DFT results

Al₂Cu₂Pt (P3m1), (112̄0) surface, t_film = 8.1 Å; r2SCAN+SOC; work function Φ 4.75 eV
Ir4Co6AgRh (Fmm2); PET-OMat-S (machine-learned potential); bulk modulus B 169 GPa